surface reaction CH3CH2CH2(ads) → CH3CH2CH(ads) + H(ads) on C49-TiSi2(021) with Si termination (lattice parameters a < c < b) by harmonic transition-state theory on r²SCAN+rVV10//rev-vdW-DF2 (remark: the same calculation in rev-vdW-DF2 missed its lab check on barriers) → log10 of the forward rate constant in s⁻¹ at 200 °C 3.4, log10 of the forward rate constant in s⁻¹ at 300 °C 5.0, log10 of the forward rate constant in s⁻¹ at 400 °C 6.2, log10 of the reverse reaction rate per site in s⁻¹ at unit coverages and 300 °C 8.2
splitting of chemisorbed CH3NH into adsorbed CH2NH and a hydrogen adatom on Si-terminated CoSi2(111) by harmonic transition-state theory on optB88-vdW//rev-vdW-DF2 (remark: the same calculation in rev-vdW-DF2 missed its lab check on barriers) → log10 of the forward rate constant in s⁻¹ at 200 °C 0.0, log10 of the forward rate constant in s⁻¹ at 300 °C 2.3, log10 of the forward rate constant in s⁻¹ at 400 °C 4.0, log10 of the reverse reaction rate per site in s⁻¹ at unit coverages and 300 °C 5.8
reaction MoF* + H* → Mo* + HF* on Mo/N-terminated β-Mo2N(001) by harmonic transition-state theory on RPBE//rev-vdW-DF2 (remark: the saddle is only one stage's, and another may be higher; DFT didn't follow the whole path) → log10(kf/s⁻¹) at 200 °C, per site at unit coverages -11.4, log10(kf/s⁻¹) at 300 °C, per site at unit coverages -7.0, log10(kf/s⁻¹) at 400 °C, per site at unit coverages -4.0, log10 of the reverse reaction rate per site in s⁻¹ at unit coverages and 300 °C 12.4
the reaction Cu(dmap)2* → Cu(CH3N(CH3)CH2C(CH3)O)(dmap)* + H* on Al-terminated θ-CuAl2(001) precovered with 1.6 dmap per nm², 1.83 nm² cell, dmap: 1-dimethylamino-2-propoxide by harmonic transition-state theory on r²SCAN+rVV10//rev-vdW-DF2 (remark: the same calculation in rev-vdW-DF2 missed its lab check on clean surfaces' barriers; the layer rearranges into a higher form than its reference, and a lower one may exist; may be too fast, as any rise to the separated fragments isn't counted) → log10 of the forward rate constant in s⁻¹ at 200 °C 2.5, log10 of the forward rate constant in s⁻¹ at 300 °C 4.4, log10 of the forward rate constant in s⁻¹ at 400 °C 5.8, log10 of the reactive sticking coefficient at 300 °C, neglecting site blocking by the layer 0.0
RhCl3* + H* → RhCl2* + HCl* on Si-terminated RhSi(011) (MnP-type, b < a < c) by harmonic transition-state theory on optB88-vdW//rev-vdW-DF2 (remark: the same calculation in rev-vdW-DF2 missed its lab check on barriers; the saddle is only one stage's, and another may be higher; DFT didn't follow the whole path) → log10(kf/s⁻¹) at 200 °C, per site at unit coverages 4.4, log10(kf/s⁻¹) at 300 °C, per site at unit coverages 6.0, log10(kf/s⁻¹) at 400 °C, per site at unit coverages 7.1, log10 of the reverse reaction rate per site in s⁻¹ at unit coverages and 300 °C 9.4
reaction SiI* + H* → HI* + Si* on Ni/Si-terminated NiSi(111) by harmonic transition-state theory on rev-vdW-DF2 (remark: this method missed its lab check on barriers) → log10(kf/s⁻¹) at 200 °C, per site at unit coverages -3.5, log10(kf/s⁻¹) at 300 °C, per site at unit coverages -0.6, log10(kf/s⁻¹) at 400 °C, per site at unit coverages 1.4, log10 of the reverse reaction rate per site in s⁻¹ at unit coverages and 300 °C 11.5
the reaction Ru(Me-amd)2(CO)2* + H* → Ru(Me-amd)(CO)2* + HMe-amd* on Ru(0001) precovered with 5.0 H per nm², 1.59 nm² cell, HMe-amd: N,N'-dimethylacetamidine, Me-amd: N,N'-dimethylacetamidinate by harmonic transition-state theory on optB88-vdW//rev-vdW-DF2 (remark: the same calculation in rev-vdW-DF2 missed its lab check on clean surfaces' barriers; the saddle has no imaginary mode on a rigid slab; the search may have missed a lower arrangement of the layer; the barrier may be too low, as DFT didn't follow the whole path; DFT didn't follow the whole path; may be too fast, as any rise to the separated fragments isn't counted) → log10(kf/s⁻¹) at 200 °C, per site at unit coverages 6.1, log10(kf/s⁻¹) at 300 °C, per site at unit coverages 7.4, log10(kf/s⁻¹) at 400 °C, per site at unit coverages 8.3
the reaction Si(CH3)3(N(CH3)2)* → Si(CH3)3* + N(CH3)2* on Mo(110) by harmonic transition-state theory on rev-vdW-DF2 (remark: this method missed its lab check on barriers; a lower path, on which other bonds change too, may exist; only an estimate, as no saddle converged) → log10 of the forward rate constant in s⁻¹ at 200 °C 3.5, log10 of the forward rate constant in s⁻¹ at 300 °C 5.1, log10 of the forward rate constant in s⁻¹ at 400 °C 6.2, log10 of the reverse reaction rate per site in s⁻¹ at unit coverages and 300 °C -4.6, log10 of the reaction probability per incident gas molecule at 300 °C -3.8
the reaction H2* + Cl* → HCl* + H* on Rh(111) precovered with 7.0 Cl per nm², 1.01 nm² cell by harmonic transition-state theory on RPBE//rev-vdW-DF2 → log10(kf/s⁻¹) at 200 °C, per site at unit coverages 1.1, log10(kf/s⁻¹) at 300 °C, per site at unit coverages 2.8, log10(kf/s⁻¹) at 400 °C, per site at unit coverages 3.9, log10 of the reverse reaction rate per site in s⁻¹ at unit coverages and 300 °C 0.9
elementary step CHNH* + * → CNH* + H* on tetragonal MoSi2(112) with Si termination by harmonic transition-state theory on optB88-vdW//rev-vdW-DF2 (remark: the same calculation in rev-vdW-DF2 missed its lab check on barriers) → log10 of the forward rate constant in s⁻¹ at 200 °C 2.4, log10 of the forward rate constant in s⁻¹ at 300 °C 4.3, log10 of the forward rate constant in s⁻¹ at 400 °C 5.6, log10 of the reverse reaction rate per site in s⁻¹ at unit coverages and 300 °C 3.0
surface reaction AlH(CH3)2I* + TiI3* → Ti(CH3)I3* + AlH(CH3)I* on the Al-terminated γ-TiAl(110) surface by harmonic transition-state theory on RPBE//rev-vdW-DF2 (remark: an adsorbate has partly split; may include the slab's own magnetism; only an estimate, as no saddle converged) → log10(kf/s⁻¹) at 200 °C, per site at unit coverages 9.1, log10(kf/s⁻¹) at 300 °C, per site at unit coverages 9.7, log10(kf/s⁻¹) at 400 °C, per site at unit coverages 10.1
reaction Al(CH3CH(CH2)CH3)2(CH3)* → Al(CH3CH(CH2)CH3)(CH3)* + CH3CH(CH2)CH3* on Al-terminated Al3Ti(110) by harmonic transition-state theory on optB88-vdW//rev-vdW-DF2 (remark: the same calculation in rev-vdW-DF2 missed its lab check on barriers) → log10 of the forward rate constant in s⁻¹ at 200 °C 9.5, log10 of the forward rate constant in s⁻¹ at 300 °C 10.0, log10 of the forward rate constant in s⁻¹ at 400 °C 10.3, log10 of the reverse reaction rate per site in s⁻¹ at unit coverages and 300 °C 6.4, log10 of the reaction probability per incident gas molecule at 300 °C -0.4
the reaction SiH2N(CH3)2* → N(CH3)2* + SiH2* on W(110) by harmonic transition-state theory on optB88-vdW//rev-vdW-DF2 (remark: the same calculation in rev-vdW-DF2 missed its lab check on barriers) → log10 of the forward rate constant in s⁻¹ at 200 °C 10.0, log10 of the forward rate constant in s⁻¹ at 300 °C 10.7, log10 of the forward rate constant in s⁻¹ at 400 °C 11.1, log10 of the reverse reaction rate per site in s⁻¹ at unit coverages and 300 °C 6.8
surface step CH3CH(CH3)C(CH3)CH3(ads) → CH3C(CH3)C(CH3)CH3(ads) + H(ads) on CsCl-structured RuSi(110) with mixed Ru/Si termination by harmonic transition-state theory on optB88-vdW//rev-vdW-DF2 (remark: the same calculation in rev-vdW-DF2 missed its lab check on barriers) → log10 of the forward rate constant in s⁻¹ at 200 °C 11.2, log10 of the forward rate constant in s⁻¹ at 300 °C 11.8, log10 of the forward rate constant in s⁻¹ at 400 °C 12.2, log10 of the reverse reaction rate per site in s⁻¹ at unit coverages and 300 °C 12.2
elementary step Al(CH3)F* + * → AlF* + CH3* on Al-terminated Al3Ta(110) by harmonic transition-state theory on rev-vdW-DF2 (remark: this method missed its lab check on barriers; the saddle has no imaginary mode on a rigid slab) → log10 of the forward rate constant in s⁻¹ at 200 °C 3.7, log10 of the forward rate constant in s⁻¹ at 300 °C 5.4, log10 of the forward rate constant in s⁻¹ at 400 °C 6.5, log10 of the reverse reaction rate per site in s⁻¹ at unit coverages and 300 °C 11.4
adsorbate reaction HCl* + O* ⟶ OH* + Cl* on the (111) surface of iridium by harmonic transition-state theory on RPBE//rev-vdW-DF2 → log10(kf/s⁻¹) at 200 °C, per site at unit coverages 10.0, log10(kf/s⁻¹) at 300 °C, per site at unit coverages 10.2, log10(kf/s⁻¹) at 400 °C, per site at unit coverages 10.3, log10 of the reverse reaction rate per site in s⁻¹ at unit coverages and 300 °C 5.9
Co(CH2CHCH2)(ads) → Co(CH2CHCH)(ads) + H(ads) on the Co(0001) surface by harmonic transition-state theory on rev-vdW-DF2 (remark: this method missed its lab check on barriers) → log10 of the forward rate constant in s⁻¹ at 200 °C 8.1, log10 of the forward rate constant in s⁻¹ at 300 °C 9.0, log10 of the forward rate constant in s⁻¹ at 400 °C 9.7, log10 of the reverse reaction rate per site in s⁻¹ at unit coverages and 300 °C 7.1
*AlH2 → *AlH + *H on the Al/Ir-terminated IrAl(110) facet by harmonic transition-state theory on rev-vdW-DF2 (remark: this method missed its lab check on barriers; a bond is so stretched that an adsorbate may be little more than its pieces) → log10 of the forward rate constant in s⁻¹ at 200 °C 11.9, log10 of the forward rate constant in s⁻¹ at 300 °C 12.2, log10 of the forward rate constant in s⁻¹ at 400 °C 12.3
dissociation of adsorbed cyclo[C(CH3)(SiCl3)CHCHCHCH] into adsorbed MeCp and SiCl3 on the Si-terminated (011) surface of PtSi (lattice parameters b < a < c) by harmonic transition-state theory on RPBE//rev-vdW-DF2 (remark: further bonds break past the saddle) → log10 of the forward rate constant in s⁻¹ at 200 °C -5.1, log10 of the forward rate constant in s⁻¹ at 300 °C -1.7, log10 of the forward rate constant in s⁻¹ at 400 °C 0.7, log10 of the reverse reaction rate per site in s⁻¹ at unit coverages and 300 °C -9.8, log10 of the reaction probability per incident gas molecule at 300 °C -18.3
the reaction CH2CHCHO* + O* → CHCHCHO* + OH* on Cu(111) by harmonic transition-state theory on RPBE//rev-vdW-DF2 → log10(kf/s⁻¹) at 200 °C, per site at unit coverages 4.6, log10(kf/s⁻¹) at 300 °C, per site at unit coverages 6.2, log10(kf/s⁻¹) at 400 °C, per site at unit coverages 7.2, log10 of the reverse reaction rate per site in s⁻¹ at unit coverages and 300 °C 3.7
*CH2NH → *CH2N + *H on the Hf/N-terminated HfN(100) facet by harmonic transition-state theory on optB88-vdW//rev-vdW-DF2 (remark: the same calculation in rev-vdW-DF2 missed its lab check on barriers; the program warned about an electronic state) → log10 of the forward rate constant in s⁻¹ at 200 °C -1.7, log10 of the forward rate constant in s⁻¹ at 300 °C 0.9, log10 of the forward rate constant in s⁻¹ at 400 °C 2.7, log10 of the reverse reaction rate per site in s⁻¹ at unit coverages and 300 °C 0.6, log10 of the reaction probability per incident gas molecule at 300 °C 0.0
elementary step Rh(CH3)(PF3)2* + H* → Rh(PF3)2* + CH4* on Al/Rh-terminated RhAl(110) by harmonic transition-state theory on optB88-vdW//rev-vdW-DF2 (remark: the same calculation in rev-vdW-DF2 missed its lab check on barriers) → log10(kf/s⁻¹) at 200 °C, per site at unit coverages 8.4, log10(kf/s⁻¹) at 300 °C, per site at unit coverages 9.2, log10(kf/s⁻¹) at 400 °C, per site at unit coverages 9.9, log10 of the reverse reaction rate per site in s⁻¹ at unit coverages and 300 °C -0.3